Si₂GeC in P1, no. 1 | PBE+D3(BJ) | electronic DOS in a window of about ±0.4 eV centered on the Fermi energy: 0.081 states/eV per atom
Sr2PdZnSi6 in Cm, (010) surface, 4.4 Å film | WC (remark: doubtful) | electronic DOS in a window of about ±0.2 eV centered on the Fermi energy: 0.545 states/eV per atom
TiRe, (010)-oriented slab, about 9 Å thick ({110} on the underlying cubic axes) | PBE | electronic DOS in a window of about ±0.2 eV centered on the Fermi energy: 1.190 states/eV per atom
PtTe2, sheet | HSE06@PBE | calculated max. energy gap near EF: 1.001 eV | calculated electronic gap between occupied and empty levels: 1.001 eV
LiCuO in C2/m, no. 12, neutral antisite Cu on the Li sublattice (Cu_Li) (5-fold site), 24-atom cell, from the pure elements | PBE | E_f: 1.9 eV
CoNi₃Si₈ in Cmmm, no. 65 | PBE | a-axis length: 7.662 Å | unit cell dimension b: 10.80 Å | unit-cell parameter c: 3.821 Å
SnSiC2 in P3m1, Pb substituting for Sn (site 2 of 3), 1 in 9 | PBE | a-axis length: 3.357 Å | unit-cell parameter c: 16.57 Å | average distance from the dopant site to its 4 nearest neighbors: 2.213 Å | change in cell volume per atom: 0.790 %
LaPtGe in I4₁md, no. 109, (110) face, 6.0 Å film | r2SCAN+SOC | work function φ: 3.5 eV